Simulation summary

PBE predicts that AsAl$_2$BN$_4$ (Pm, no. 6) (+0.75% (001) biaxial strain) has a hole mass (harmonic mean over directions) of 1.279 m_e, an energy relative to the unstrained cell of 1.379 meV/atom and a mean in-plane stress, positive in tension of 3.135 GPa.

SevenNet-l3i5 (machine-learned potential) predicts that Ru3Co2Ni (P4/mmm) has a bulk modulus of 225 GPa.

Stillinger-Weber (force field) predicts that Zn$_5$HgSe$_6$ (Pm, no. 6) (+2% biaxial strain in (001), no Poisson relaxation) has an energy relative to the unstrained cell of 9.211 meV/atom and a mean in-plane stress, positive in tension of 3.045 GPa.

LDA predicts that germanium oxide (P2$_1$3, no. 198) has a density of 3.817 g/cm³. Experiment gives GeO2 (amorphous, vitreous) a density of 3.637 g/cm³ (298 K).